Simulation summary

reaction [Ge(H2O)4]²⁺ + H2PO4⁻ ⇌ [Ge(H2PO4)(H2O)3]⁺ + H2O in aqueous solution, ligand, in any protonation state: phosphate by r2SCAN-D4/SMD//B3LYP-D4 with no outer waters (remark: the same calculation in ωB97M-V/SMD missed its lab check; the method's mean absolute error on like measurements is 10.1 log units) → binding constant expressed as log10 K at 25 °C 13.3
reaction [Pb(C2H3O2)(H2O)3]⁺ + C2H3O2⁻ ⇌ [Pb(C2H3O2)2(H2O)] + 2 H2O in aqueous solution, ligand, in any protonation state: acetate by LC-ωPBE-D3(BJ)/SMD//B3LYP-D4 with no outer waters (remark: the same calculation in ωB97M-V/SMD missed its lab check; the method's mean absolute error on like measurements is 10.4 log units) → binding constant expressed as log10 K at 25 °C 7.3
complexation equilibrium [Ru(H2O)6]²⁺ + Br⁻ ⇌ [RuBr(H2O)5]⁺ + H2O in water by r2SCAN-D4/SMD//B3LYP-D4 with no outer waters (remark: the same calculation in ωB97M-V/SMD missed its lab check; the method's mean absolute error on like measurements is 10.1 log units) → binding constant expressed as log10 K at 25 °C 9.6
C6H5N3 binding to [In(C6H5N3)(H2O)5]³⁺ in water (giving [In(C6H5N3)2(H2O)4]³⁺ + H2O), ligand, in any protonation state: benzotriazole by ωB97M-V/SMD//B3LYP-D4 with 12 explicit outer waters (remark: this method missed its lab check; the method's mean absolute error on like measurements is 2.5 log units) → binding constant expressed as log10 K at 25 °C 2.3, standard free energy of reaction (ΔG°_r, 25 °C) -12.9 kJ/mol
C6H5N3 binding to [Fe(C6H5N3)(H2O)5]³⁺ in water (giving [Fe(C6H5N3)2(H2O)4]³⁺ + H2O), ligand, in any protonation state: benzotriazole by ωB97M-V/SMD//B3LYP-D4 with 12 explicit outer waters (remark: this method missed its lab check; the method's mean absolute error on like measurements is 2.5 log units) → binding constant expressed as log10 K at 25 °C 1.4, standard free energy of reaction (ΔG°_r, 25 °C) -8.1 kJ/mol
the aqueous equilibrium [Ga(C2H8N2)2(H2O)2]³⁺ + C2H8N2 ⇌ [Ga(C2H8N2)3]³⁺ + 2 H2O, ligand, in any protonation state: ethylenediamine by PBE0-D3(BJ)/SMD//B3LYP-D4 with no outer waters (remark: the same calculation in ωB97M-V/SMD missed its lab check; the method's mean absolute error on like measurements is 10.0 log units) → binding constant expressed as log10 K at 25 °C 15.8
aqueous-phase ligand substitution [Co(H2O)6]²⁺ + C7H3NO4²⁻ → [Co(C7H3NO4)(H2O)3] + 3 H2O, ligand, in any protonation state: dipicolinate by ωB97M-V/SMD//B3LYP-D4 with 12 explicit outer waters (remark: this method missed its lab check; the method's mean absolute error on like measurements is 2.5 log units; a structure keeps a stray imaginary mode) → binding constant expressed as log10 K at 25 °C 9.7, standard free energy of reaction (ΔG°_r, 25 °C) -55.6 kJ/mol
aqueous-phase ligand exchange [Ge(H2O)4]²⁺ + C6H5O7³⁻ → [Ge(C6H5O7)]⁻ + 4 H2O, ligand, in any protonation state: citrate by r2SCAN-D4/SMD//B3LYP-D4 with no outer waters (remark: the same calculation in ωB97M-V/SMD missed its lab check; the method's mean absolute error on like measurements is 10.1 log units) → binding constant expressed as log10 K at 25 °C 43.6
complexation reaction [CuBr(H2O)3] + Br⁻ → [CuBr2]⁻ + 3 H2O in water by ωB97M-V/SMD//B3LYP-D4 with 12 explicit outer waters plus a DLPNO-CCSD(T) correction found without them (remark: the same calculation in ωB97M-V/SMD missed its lab check; the method's mean absolute error on like measurements is 2.3 log units) → binding constant expressed as log10 K at 25 °C 6.0
the aqueous equilibrium [Ce(H2O)8]³⁺ + CHO2⁻ ⇌ [Ce(CHO2)(H2O)7]²⁺ + H2O, ligand, in any protonation state: formate by ωB97M-V/SMD//B3LYP-D4 with 12 explicit outer waters (remark: this method missed its lab check; the method's mean absolute error on like measurements is 2.5 log units) → binding constant expressed as log10 K at 25 °C 2.3, standard free energy of reaction (ΔG°_r, 25 °C) -13.2 kJ/mol
complexation reaction [V(H2O)6]³⁺ + C6H4O2²⁻ = [V(C6H4O2)(H2O)4]⁺ + 2 H2O in water, ligand, in any protonation state: catecholate by r2SCAN-D4/SMD//B3LYP-D4 with no outer waters (remark: the same calculation in ωB97M-V/SMD missed its lab check; the method's mean absolute error on like measurements is 10.1 log units) → binding constant expressed as log10 K at 25 °C 47.2
reaction [Cr(CH3N5)(OH)(H2O)4]²⁺ + CH2N5⁻ ⇌ [Cr(CH3N5)2(OH)2(H2O)2]⁺ + H2O in aqueous solution, ligand, in any protonation state: 5-aminotetrazolate by LC-ωPBE-D3(BJ)/SMD//B3LYP-D4 with no outer waters (remark: the same calculation in ωB97M-V/SMD missed its lab check; the method's mean absolute error on like measurements is 10.4 log units) → binding constant expressed as log10 K at 25 °C 11.1